DFT results

ordered In0.75Al0.25As in #8, Ti-for-Al substitution (site 2 of 2), substituted fraction x = 1/6 by r²SCAN+rVV10 => energy of substitution 0.50 eV
Mg-Hf-Zn compound MgHfZn2 in #225, Cd-for-Mg substitution, substituted fraction x = 1/8 by r2SCAN => energy of substitution 0.44 eV
ordered Hf0.25Zr0.75Bi in #59, As-for-Bi substitution (site 1 of 3), substituted fraction x = 1/16 by PBEsol => energy of substitution -1.16 eV
Sr-Ag-Zn compound Sr3Ag3Zn8 in #12, Ga-for-Zn substitution (5-fold site), substituted fraction x = 1/16 by r2SCAN => energy of substitution -0.39 eV
HfFe4Pt in F-43m, V substituting for Hf, 1 in 4 by rMS-RPBEl (remark: doubtful: it includes the strain energy of another functional's geometry) => energy of substitution 1.00 eV
CoCuF6 (cobalt copper fluoride) in #12, Cd-for-Cu substitution, substituted fraction x = 1/4 by BEEF-vdW (remark: doubtful: it includes the strain energy of another functional's geometry) => energy of substitution -1.07 eV
Y-Rh-Sn compound Y2Rh3Sn5 in #4, Al-for-Sn substitution (site 5 of 5), substituted fraction x = 1/20 by PBEsol => energy of substitution 0.19 eV
Ru2Al3 in I4/mmm, Pt substituting for Al (next to 6 Al and 8 Ru), 1 in 15 by PBEsol => energy of substitution 1.45 eV
Hf4Zr3C3N4 in Cm, B substituting for C (site 2 of 3), 1 in 9 by PBEsol => energy of substitution 1.03 eV
GdCoSi3 (gadolinium cobalt silicide) in #107, Al-for-Si substitution (5-fold site), substituted fraction x = 1/15 by HSE06 (remark: doubtful: it includes the strain energy of another functional's geometry) => energy of substitution 0.34 eV
Ag2FeSnS4 (silver iron tin sulfide) in #42, Ge-for-Sn substitution, substituted fraction x = 1/4 by r2SCAN (remark: doubtful: it includes the strain energy of another functional's geometry) => energy of substitution 0.19 eV
Ga4Al2N3P3 in #3, Sn-for-P substitution (next to 4 Ga), substituted fraction x = 1/6 by LDA (remark: doubtful: it includes the strain energy of another functional's geometry) => energy of substitution 2.64 eV
orthorhombic La2CoO4, P-for-O substitution (6-fold site), substituted fraction x = 1/16 by PBEsol (remark: doubtful: two programs disagree under PBEsol) => energy of substitution 5.49 eV
TiSe (titanium selenide) in #187, I-for-Se substitution, substituted fraction x = 1/18 by PBEsol => energy of substitution 2.21 eV
Ta-Au compound TaAu4 in #139, Ti-for-Ta substitution, substituted fraction x = 1/5 by r2SCAN => energy of substitution -0.77 eV
RbP2H3O6 in #2, Si-for-P substitution (site 2 of 2), substituted fraction x = 1/4 by r²SCAN+rVV10 (remark: doubtful: it includes the strain energy of another functional's geometry) => energy of substitution 0.86 eV